DFT results

1. silicon carbide (SiC) (space group P6$_{3}$mc, #186), Holt-type inversion boundary lying in the (10$\bar{1}$0) plane, after sliding sideways from the ideal structure, repeated every 30 Å: TASK on r2SCAN geometries (remark: not checked against measurements; a shift away from the gap comes only from the repetition) calculated band gap narrowing 0.760 eV, valence band edge relative to the perfect crystal's 0.768 eV, conduction band edge relative to the perfect crystal's 0.007 eV